DFT results

formula & symmetry & functional & remark & enthalpy of formation [eV per atom] \\
\hline
orthorhombic Al2 Cr3 Fe2 Re1 & Fmmm & SevenNet-0 (machine-learned potential) & - & -0.21 \\
orthorhombic Co1 Ni4 & Immm & SCAN & doubtful: it includes the strain energy of another functional's geometry & -0.01 \\
CdBe4S2Se3 & Imm2 & r2SCAN & - & -0.95 \\
monoclinic Co1 Mg2 O6 Sr3 & C2 & r2SCAN+rVV10 & - & -2.61 \\
tetragonal Ag5 In1 Sr1 & I-4m2 & MS-B86bl & doubtful: it includes the strain energy of another functional's geometry & -0.21 \\
triclinic Bi1 In3 O12 Sb4 & P1 & r2SCAN+D4 & doubtful: it includes the strain energy of another functional's geometry & -1.48 \\
tetragonal Cu2 Hf1 Ti3 & P4mm & HSE06 & doubtful: it includes the strain energy of another functional's geometry & -0.09 \\
Ti3SnH & Pm-3m & HSE06 & - & -0.46 \\
orthorhombic B4 Nb3 & Immm & PET-OMAD-S (machine-learned potential) & - & -0.84 \\
TaCoNiCu & Pmmm & PBEsol & - & -0.08 \\
tetragonal Ga1 Pd1 Rh2 & I4/mmm & r2SCAN & - & -0.29 \\
monoclinic Ba1 Po3 S1 Sr5 Te2 & Cm & PET-MAD-S 1.6 (machine-learned potential) & - & -1.98 \\
orthorhombic B1 Ga3 In2 P6 & Pmm2 & PBEsol & - & -0.18 \\
rhombohedral Al1 As1 N1 Tl1 & R3m & PBEsol & - & 0.00 \\
orthorhombic V1 Zn3 & Cmcm & TM & doubtful: it includes the strain energy of another functional's geometry & 0.03 \\
tetragonal As1 S1 Sc1 & P4/nmm & HSE06 & - & -1.51 \\